First-principles data

Q: What does MACE-MPA-0 (machine-learned potential) give for NiSnSb [Pmn2₁] (remark: doubtful: it relaxed to a cell whose proportions differ from the given one's by over 8%)?
A: The Hill-averaged shear modulus GH is 29.45 GPa, the E_Hill is 78.87 GPa, the Poisson's ratio (Voigt–Reuss–Hill average) is 0.339, the isotropic aggregate VP is 3.922 km s⁻¹, the S-wave velocity of the polycrystalline material is 1.935 km s⁻¹ and the Debye temperature derived from elastic moduli is 234.2 K.

Q: What does r2SCAN+rVV10 give for a Ca₄FeO₅(0 0 1) slab [I4/m] (9.4 Å thick film) (remark: doubtful: it includes the strain energy of another functional's geometry)?
A: The surface formation energy is 0.91 J/m2.

Q: What does TASK give for a (010) film of Cd₄ZnS₅ (film thickness ~10 Å, {110}-oriented with respect to the parent cubic axes)?
A: The conduction band minimum below the vacuum level is 3.18 eV.

Q: What does HSE06 give for Co₂Au₁₀InSn₃ [Cm] (remark: doubtful: it includes the strain energy of another functional's geometry)?
A: The alloy formation enthalpy from the Pm parent compounds CoAu₅In₂ and CoAu₅Sn₂ is -29.24 meV atom⁻¹.

Q: What does PBEsol give for a neutral holmium monovacancy in HoH₃O₃ [P6₃/m] (cell size N_atoms = 28)?
A: The total spin magnetic moment of the cell is 15 μ_B and the maximum local spin moment is 4.133 μ_B.

Task: estimate the PBEsol result for a neutral strontium monovacancy in SrZn₂GeSi [I4mm] (25 atoms per supercell, pure elements as reference).
Answer: formation enthalpy 2.78 eV

Task: estimate the r2SCAN result for Co₂₁Ni₂Pt [Immm].
Answer: magnetization M 1.71 μB/atom

Task: estimate the WC result for a (100) film of BeCN₂ (thickness ≈ 9 Å, indices referred to the ordered cell, Ge substituted for the outermost C).
Answer: conduction band minimum below the vacuum level 4.14 eV

Q: What does HSE06 give for Be2AlGaSi2N6 [P1]?
A: The orientationally averaged effective hole mass (harmonic average) is 0.819 mₑ and the alloy formation enthalpy from the Cc parent compounds BeAlSiN₃ and BeGaSiN₃ is 1.097 meV atom⁻¹.

Q: What does r2SCAN give for a HfPd₄Au₄(0 0 1) slab [I4/mmm] (7.8 Å thick film)?
A: The surface formation energy is 1.66 J/m2.

Q: What does r2SCAN give for a Sc₄IrCu₂Zn(10-10) slab [R-3m] (4.0 Å thick film)?
A: The work function φ is 3.16 eV.

Task: estimate the r2SCAN result for a Sr₂TaN₃(0 0 1) slab [C2/c] (6.2 Å thick film).
Answer: E_vac − E_VBM 3.87 eV

Q: What does MACE-MPA-0 (machine-learned potential) give for Bi3CuGeSe7 [P63]?
A: The Hill-averaged shear modulus GH is 10.76 GPa, the E_Hill is 27.56 GPa, the elastic stiffness c11 is 38.16 GPa, the elastic stiffness c12 is 17.51 GPa, the elastic stiffness c13 is 12.25 GPa and the elastic stiffness c33 is 30.97 GPa.

Q: What does r2SCAN give for a selenium dopant on a sulfur site in RhSnS [P-1] (site fraction 1/12)?
A: The substitution energy E_sub is 0.24 eV.

Q: What does BEEF-vdW give for Ti₆TaIn₅ [Cmmm] (remark: doubtful: it includes the strain energy of another functional's geometry)?
A: The heat of formation is -0.07 eV/atom.

Task: estimate the LDA result for a neutral polonium-on-lead antisite in rock-salt PbPo (32-atom supercell, Po-rich conditions) (remark: doubtful).
Answer: formation enthalpy 0.24 eV

Task: estimate the r2SCAN+SOC result for CaPdCuGa₂ [I-4m2].
Answer: heat of formation -0.53 eV/atom

Q: What does PBEsol give for a La₅RuTe₄(0 0 1) slab [I4/m] (9.6 Å thick film)?
A: The work function φ is 3.27 eV.

Task: estimate the r2SCAN result for a La₃Pt₂Si₄(1 1 0) slab [C2/m] (7.8 Å thick film).
Answer: computed band-gap energy 0.00 eV

Task: estimate the PET-OMAD-S (machine-learned potential) result for LaPtBN [P4/nmm].
Answer: wavenumber of the lowest-lying optical phonon at the Brillouin zone centre (negative if imaginary) 62.63 cm^-1

Task: estimate the r2SCAN result for a molybdenum dopant on a tantalum site (site 2 of 4) in Ta₄Nb₄AsP₇ [Cm] (site fraction 1/8).
Answer: length of lattice vector a 15.18 angstrom, unit-cell edge length b 3.353 angstrom, unit-cell edge length c 11.90 angstrom, average distance from the dopant site to its 6 nearest neighbors 2.522 angstrom and per-atom volume change ΔV/V0 -0.566 %

Q: What does r2SCAN give for a tantalum dopant on a niobium site (4-fold site) in SrNb₅O₈ [P4/m] (site fraction 1/10)?
A: The electronic density of states near the Fermi level (within about 0.4 eV) is 0.168 states/eV per atom.

Task: estimate the HSE06 result for Cs2FeF4 [I4/mmm].
Answer: maximum local spin moment 3.577 μ_B

Q: What does HSE06 give for orthorhombic ZnSiN₂ [Pna2₁]?
A: The computed largest eigenvalue gap in the neighborhood of the Fermi level is 4.817 eV and the computed occupied-unoccupied gap is 4.817 eV.

Q: What does TM give for a ThNiPb(1 1 0) slab [F-43m] (7.0 Å thick film) (remark: doubtful: it includes the strain energy of another functional's geometry)?
A: The surface formation energy is 1.56 J/m2.

Q: What does PBEsol give for FeNi₂InC [P4/mmm] (remark: not the ground state)?
A: The electronic density of states near the Fermi level (within about 0.4 eV) is 0.603 states/eV per atom, the spin polarization near EF is 4.86 % and the maximum local spin moment is 0.970 μ_B.

Task: estimate the r2SCAN result for a Mg₂GaAl₂(1 0 0) slab [P2/m] (13.0 Å thick film).
Answer: surface formation energy 0.84 J/m2

Task: estimate the MACE-MPA-0 (machine-learned potential) result for NiAgCu₄ [P-3m1].
Answer: Hill-averaged shear modulus GH 45.50 GPa, E_Hill 122.0 GPa, elastic stiffness c11 211.3 GPa, elastic stiffness c12 101.1 GPa, elastic stiffness c13 77.90 GPa and elastic stiffness c33 214.9 GPa

Q: What does PBEsol give for a CaMgYZn(1 1 0) slab [F-43m] (10.4 Å thick film)?
A: The surface formation energy is 0.86 J/m2.

Q: What does RPA@PBEsol give for HfV₃ [Fm-3m] (remark: doubtful: it includes the strain energy of another functional's geometry)?
A: The heat of formation is 0.15 eV/atom.

Task: estimate the r2SCAN+rVV10 result for a Rb₂MnHgCl₆(1 0 0) slab [Fm-3m] (10.8 Å thick film) (remark: not the ground state).
Answer: conduction band minimum below the vacuum level 4.92 eV

Q: What does PBEsol give for a neutral ruthenium-on-tantalum antisite (14-fold site) in Ta₃WRu₂ [P4/mmm] (cell size N_atoms = 24)?
A: The electronic density of states near the Fermi level (within about 0.4 eV) is 0.772 states/eV per atom.